Al$_4$Ga$_6$AsN$_3$P$_6$ [C2] was studied in PBEsol, where its average electron effective mass equals 0.14 m_e.
A neutral Ge self-interstitial (Ge$_{i}$) in Pt$_3$IrSr$_2$Ge$_4$ [P-4m2] (cell size N$_{atoms}$ = 30) was studied in optPBE-vdW, where its near-Fermi-level density of states (DOS, window half-width ≈ 0.4 eV) equals 0.436 states/eV per atom.
A (010)-oriented film of ordered Mg$_{0.2}$Cd$_{0.2}$Zn$_{0.6}$Te (≈9-Å-thick layer with the outermost Te substituted by Se, indices in the ordered crystal's lattice basis) was studied in r2SCAN, where its ionization energy equals 5.73 eV.
Within MS-PBEl, a neutral vacancy on the Pt sublattice (VPt) (6-fold site) in AlPtTh [P31m] (vs. pure elements, 54 atoms/cell) (remark: doubtful: it includes the strain energy of another functional's geometry) is found to have a defect formation enthalpy ΔH$_f$ of 4.55 eV.